Computed values

With r2SCAN, we obtain for Th-doped Σ9 (114)[1-10] symmetric tilt grain boundary of fcc Ir (Ir substitutional site, 0.8 Å off the boundary plane, 1 solute/1.25 nm²) (remark: this method missed its lab check) an E_seg vs. substitutional solute in bulk Ir (E_seg < 0: segregation favored) of -3.19 eV. Calculations on S at the coincidence interface of Ir(111) with Si-terminated 3C-SiC(111) (one solute atom per 0.77 nm², matched at 4:3 surface cells, rotated by 30°, SiC strained by 1.9% and 1.9%) with RPBE (remark: not checked against measurements; an idealized interface, with no sites tried inside the SiC) yield an E_seg,min (from a bulk Ir substitutional site, negative if bound) of -1.08 eV. With r2SCAN, we obtain for P at the Ir(111)/TiN(111) coincidence interface with Ti-terminated TiN (1 solute per 1.02 nm², 16:13 surface unit cell match, twist angle 13.9°, TiN strain 0.8% and 0.8%) (remark: not checked against measurements; an idealized interface, with no sites tried inside the TiN) an E_seg,min (from a bulk Ir substitutional site, negative if bound) of -1.06 eV. With PBEsol, we obtain for Th at the coincidence interface of Ir(111) with bcc Ta(110) (one solute atom per 0.77 nm², matched at 6:5 surface cells, rotated by 19.5°, Ta strained by 0.8% and -1.3%) (remark: not checked against measurements; an idealized interface, with no sites tried inside the Ta) an E_seg,min (from a bulk Ir substitutional site, negative if bound) of -0.73 eV.